First-principles data

We ran RPBE on S substituting for Al at the Σ5 (310)[001] symmetric tilt grain boundary in NiAl with the CsCl structure (Γ = 1/0.78 atoms/nm²) (remark: not checked against measurements) and found that its ΔE_seg for the lowest-energy segregation site, bulk NiAl substitutional reference (negative = attractive) is -1.41 eV.